crystal  space group  theory  result
Gd₃MnAlS₇  P6₃  r²SCAN  rms displacement of Gd along c at 298 K 0.093 Å; rms thermal displacement of Gd atoms normal to the c axis at 298 K 0.091 Å; rms displacement of Mn along c at 298 K 0.094 Å; rms thermal displacement of Mn atoms normal to the c axis at 298 K 0.100 Å; rms displacement of Al along c at 298 K 0.077 Å; rms thermal displacement of Al atoms normal to the c axis at 298 K 0.093 Å
AgAuAl2Te4  I-42m  r²SCAN and r²SCAN+rVV10  highest polar LO phonon frequency 351 1/cm